InPCl6 in No. 149 by PET-MAD-S 1.6+D3(BJ) (machine-learned potential) → lowest zone-centre optic mode frequency (negative when imaginary) -51.92 cm⁻¹